Simulation summary

Y3Co7Si2 (No. 166) by r²SCAN → plasma energy ħω_p 2.06 eV, r.m.s. Fermi speed 1.93 ×10⁵ m/s, figure of merit ρ0λ 24.9 ×10⁻¹⁶ Ω m², smallest intraband plasma frequency 1.68 eV, highest plasma frequency ωp in any direction 2.66 eV, ρλ along the most favorable axis 17.4 ×10⁻¹⁶ Ω m²
Ba2AuP3 (No. 69) by r2SCAN+rVV10 → plasma energy ħω_p 1.84 eV, r.m.s. Fermi speed 3.35 ×10⁵ m/s, figure of merit ρ0λ 53.8 ×10⁻¹⁶ Ω m², smallest intraband plasma frequency 1.18 eV, highest plasma frequency ωp in any direction 2.16 eV, ρλ along the most favorable axis 42.7 ×10⁻¹⁶ Ω m²
La6CoRh2Pd (No. 146) by r²SCAN → plasma energy ħω_p 2.22 eV, r.m.s. Fermi speed 2.64 ×10⁵ m/s, figure of merit ρ0λ 28.6 ×10⁻¹⁶ Ω m², smallest intraband plasma frequency 2.14 eV, highest plasma frequency ωp in any direction 2.38 eV, ρλ along the most favorable axis 25.7 ×10⁻¹⁶ Ω m²
Zr2Cu2Sn (Cmmm) by r²SCAN → plasma energy ħω_p 3.98 eV, r.m.s. Fermi speed 3.86 ×10⁵ m/s, figure of merit ρ0λ 12.8 ×10⁻¹⁶ Ω m², smallest intraband plasma frequency 3.30 eV, highest plasma frequency ωp in any direction 4.83 eV, ρλ along the most favorable axis 8.88 ×10⁻¹⁶ Ω m²
Zn (No. 12) by r²SCAN → plasma energy ħω_p 8.60 eV, r.m.s. Fermi speed 14.7 ×10⁵ m/s, figure of merit ρ0λ 10.3 ×10⁻¹⁶ Ω m², smallest intraband plasma frequency 8.11 eV, highest plasma frequency ωp in any direction 9.45 eV, ρλ along the most favorable axis 8.95 ×10⁻¹⁶ Ω m²; vs observed: Zn (P63/mmc): plasma energy = 10.01 eV
Zr2Ni2Al (No. 127) by r²SCAN → plasma energy ħω_p 3.57 eV, r.m.s. Fermi speed 3.69 ×10⁵ m/s, figure of merit ρ0λ 15.1 ×10⁻¹⁶ Ω m², smallest intraband plasma frequency 2.60 eV, highest plasma frequency ωp in any direction 4.97 eV, ρλ along the most favorable axis 8.28 ×10⁻¹⁶ Ω m²
Ca7Rh2Au2 (No. 44) by r²SCAN → plasma energy ħω_p 2.12 eV, r.m.s. Fermi speed 3.35 ×10⁵ m/s, figure of merit ρ0λ 39.1 ×10⁻¹⁶ Ω m², smallest intraband plasma frequency 1.99 eV, highest plasma frequency ωp in any direction 2.36 eV, ρλ along the most favorable axis 34.6 ×10⁻¹⁶ Ω m²
Au2PbP2 (No. 63) by r²SCAN → plasma energy ħω_p 5.04 eV, r.m.s. Fermi speed 7.75 ×10⁵ m/s, figure of merit ρ0λ 15.9 ×10⁻¹⁶ Ω m², smallest intraband plasma frequency 4.75 eV, highest plasma frequency ωp in any direction 5.35 eV, ρλ along the most favorable axis 13.2 ×10⁻¹⁶ Ω m²
Mg2NiIr3Ge4 (P-4m2) by r²SCAN → plasma energy ħω_p 3.77 eV, r.m.s. Fermi speed 4.69 ×10⁵ m/s, figure of merit ρ0λ 17.5 ×10⁻¹⁶ Ω m², smallest intraband plasma frequency 2.84 eV, highest plasma frequency ωp in any direction 4.16 eV, ρλ along the most favorable axis 14.2 ×10⁻¹⁶ Ω m²
LaNi2GaSb (No. 129) by r²SCAN → plasma energy ħω_p 3.87 eV, r.m.s. Fermi speed 4.54 ×10⁵ m/s, figure of merit ρ0λ 15.3 ×10⁻¹⁶ Ω m², smallest intraband plasma frequency 2.97 eV, highest plasma frequency ωp in any direction 4.25 eV, ρλ along the most favorable axis 12.6 ×10⁻¹⁶ Ω m²
TiNi12Si3 (No. 123) by r²SCAN → plasma energy ħω_p 1.84 eV, r.m.s. Fermi speed 1.64 ×10⁵ m/s, figure of merit ρ0λ 27.2 ×10⁻¹⁶ Ω m², smallest intraband plasma frequency 1.60 eV, highest plasma frequency ωp in any direction 1.95 eV, ρλ along the most favorable axis 25.6 ×10⁻¹⁶ Ω m²
ScMo2 (P63/mmc) by r²SCAN → plasma energy ħω_p 4.73 eV, r.m.s. Fermi speed 3.81 ×10⁵ m/s, figure of merit ρ0λ 9.30 ×10⁻¹⁶ Ω m², smallest intraband plasma frequency 3.20 eV, highest plasma frequency ωp in any direction 5.33 eV, ρλ along the most favorable axis 7.52 ×10⁻¹⁶ Ω m²
Sr2Pd5Ga3 (No. 72) by r²SCAN → plasma energy ħω_p 3.25 eV, r.m.s. Fermi speed 4.37 ×10⁵ m/s, figure of merit ρ0λ 22.2 ×10⁻¹⁶ Ω m², smallest intraband plasma frequency 2.54 eV, highest plasma frequency ωp in any direction 3.77 eV, ρλ along the most favorable axis 17.6 ×10⁻¹⁶ Ω m²
ZrTaMn2 (No. 123) by r²SCAN → plasma energy ħω_p 5.42 eV, r.m.s. Fermi speed 5.65 ×10⁵ m/s, figure of merit ρ0λ 10.0 ×10⁻¹⁶ Ω m², smallest intraband plasma frequency 5.40 eV, highest plasma frequency ωp in any direction 5.44 eV, ρλ along the most favorable axis 10.0 ×10⁻¹⁶ Ω m²
Sr4CaYCu4Co2O14 (No. 12) by r2SCAN+U → plasma energy ħω_p 1.33 eV, r.m.s. Fermi speed 1.85 ×10⁵ m/s, figure of merit ρ0λ 64.8 ×10⁻¹⁶ Ω m², smallest intraband plasma frequency 0.35 eV, highest plasma frequency ωp in any direction 1.62 eV, ρλ along the most favorable axis 45.3 ×10⁻¹⁶ Ω m²
Ag8In2Sn (No. 12) by r²SCAN → plasma energy ħω_p 6.86 eV, r.m.s. Fermi speed 11.3 ×10⁵ m/s, figure of merit ρ0λ 12.3 ×10⁻¹⁶ Ω m², smallest intraband plasma frequency 6.60 eV, highest plasma frequency ωp in any direction 7.16 eV, ρλ along the most favorable axis 11.4 ×10⁻¹⁶ Ω m²